## plumbous oxide, atomically thin sheet
PBE results
lattice parameter a: 4.066 angstrom
mean NN distance: 2.357 angstrom
height difference Δz between the highest and lowest atoms: 2.385 angstrom
shortest O–X distance (X in the first shell): 2.357 angstrom
longest O bond length in the first coordination shell: 2.357 angstrom

## nickel [Fm-3m]
PBE results
DOS within ~0.2 eV of E_F: 1.695 states/eV per atom
mean carrier speed at the Fermi energy: 2.830 10⁵ m/s
spin polarization near the Fermi level: -79.66 %
Voigt–Reuss–Hill shear modulus: 96.99 GPa
VRH-averaged elastic modulus E: 250.5 GPa
elastic tensor component C11: 281.6 GPa
measured: shear modulus 75 GPa (fcc), Young's modulus 210 GPa (298 K), C11 246.5 GPa (cubic, single crystal, 298 K)

## ZrTaNbN3 [Imm2], +2.4% biaxial strain parallel to (001)
PET-OMAD-S (machine-learned potential) results
energy relative to the unstrained structure: 16.95 meV per atom
avg. in-plane stress (+ = tension): 9.999 GPa

## Ag4VO4 [I-4], +0.5% biaxial strain parallel to (100)
PBE results
energy relative to the unstrained structure: 0.162 meV per atom
avg. in-plane stress (+ = tension): 0.370 GPa